DFT results

Crystal & Space group & System & Theory & Remark & Result & experiment \\
\hline
Bi$_{2}$Si$_{2}$O$_{7}$ & C2/m & under an applied pressure of 6 GPa & r²SCAN & - & unit cell dimension a 7.048 angstrom; b-axis length 8.643 angstrom; c-axis length 4.714 angstrom; calculated density 6.851 g/cc; average nearest-neighbour interatomic distance 1.739 angstrom; minimum distance from O to its nearest neighbors 1.612 angstrom & - \\
TeAsCl & P3m1 & - & PET-MAD-S 1.6+D3(BJ) (machine-learned potential) & without LO-TO splitting & highest optical phonon frequency at Γ 232 cm⁻¹ & - \\
KScO$_{2}$ & P6$_{3}$/mmc & - & GGA-PBEsol & - & static dielectric constant 16.5 & - \\
zinc-blende cadmium selenide & - & +2% uniaxial deformation along [110], cell otherwise fixed & HSE & - & computed smallest direct gap 1.422 eV & unstrained CdSe (zincblende, F-43m): band gap 1.67 eV \\
GaAlN$_{2}$ & Pmmn & (100)-plane biaxial strain: -3% & GGA-PBEsol & - & volume 8.4 Å^3/atom & - \\
AgInSn & I4mm & - & r²SCAN & doubtful & electronic density of states near the Fermi level (within about 0.2 eV) 0.473 states/eV per atom; mean Fermi velocity ⟨v$_{F}$⟩ 10.23 10⁵ m/s & - \\
wurtzite-stannite MgCu$_{2}$SiS$_{4}$ & - & (001)-plane biaxial strain: +1% & GGA-PBEsol & - & static dielectric constant 9.0 & - \\
NaAgCdPbO$_{4}$ & I-4 & - & r²SCAN & without LO-TO splitting & highest optical phonon frequency at Γ 543 cm⁻¹ & - \\